Computed values

Within PET-OMAD-S (machine-learned potential), Sn substituting for Nb in a sheet of PdNb2Te6 (1 in 6) is found to have a ΔE_sub of 2.24 eV. A neutral Si vacancy in FeB-type HfSi (Pnma) (32-atom cell) was studied in PBEsol, where its DOS within ~0.4 eV of EF equals 0.408 states/eV per atom. SrScAs (#129) was studied in PET-OMat-S (machine-learned potential), where its elastic stiffness constant C44 equals 15.48 GPa, its isotropic Poisson ratio (VRH) equals 0.174, its polycrystalline P-wave velocity equals 3.394 km/s, its transverse elastic wave velocity in the polycrystal equals 2.132 km/s and its Debye temperature (elastic) equals 226.1 K. Within PBEsol+D3(BJ), a neutral As vacancy defect (4-fold site) in NaBe4As3 (#166) (32-atom supercell) is found to have a total spin magnetic moment of the cell of 1 μB and a highest spin magnetic moment among all atomic sites of 0.068 μB. Within HISS, the (110) surface of ThSi2-type YSi2 (I41/amd) (11.1 Å film) (remark: doubtful: it includes the strain energy of another functional's geometry) is found to have a surface formation energy of 0.74 J m⁻². Within r2SCAN+D3(BJ), Nb substituting for Hf in Hf2TiS2Se4 (P-3m1) (1 in 8) is found to have a ΔE_sub of 1.91 eV. Within r2SCAN+D3(BJ), a neutral S vacancy in a sheet of Hf2TiS6 (36-atom cell) is found to have a total spin magnetic moment of the cell of 2 μB and a highest spin magnetic moment among all atomic sites of 0.634 μB. Within N12, ZnW17N18 (#160) (remark: doubtful: the average over energy may be far from the value at the Fermi level itself, and can even change the other way) is found to have a DOS within ~0.4 eV of EF of 0.461 states/eV per atom. Within r2SCAN+D3(BJ), S at the Se position in 2H-NbSe2 (#194) (site fraction 1/16) is found to have a ΔE_sub of -0.58 eV. Hf at the Y position (14-fold site) in MgY4Rh5 (#123) (site fraction 1/16) was studied in r2SCAN+SOC (remark: doubtful: it includes the strain energy of another functional's geometry), where its ΔE_sub equals -0.32 eV. A neutral Al vacancy in ScCu9Al2 (C2/m) (36-atom cell) was studied in mBEEF, where its DOS within ~0.4 eV of EF equals 0.434 states/eV per atom. an In3Te(110) slab (#123) (film thickness 11.1 Å) was studied in HSE06 (remark: doubtful), where its DOS within ~0.2 eV of EF equals 0.280 states/eV per atom. Within r2SCAN+rVV10, Ti at the Cd position in stannite Cu2CdGeTe4 (site fraction 1/5) (remark: doubtful) is found to have a ΔE_sub of 0.08 eV. Sb at the Mo position in WMoS2Te2 (#11) (site fraction 1/4) was studied in rVV10, where its DOS within ~0.4 eV of EF equals 0.438 states/eV per atom. Ba2CuO2F (#166) was studied in r2SCAN+rVV10, where its computed maximum bandgap in the neighbourhood of the Fermi energy equals 2.443 eV and its computed E_LUMO − E_HOMO equals 2.443 eV. A neutral Ba vacancy defect in BaSrMg2Si2 (#99) (24-atom supercell, elemental reference states) was studied in HSE06 (remark: doubtful: it includes the strain energy of another functional's geometry), where its E_form equals 3.01 eV.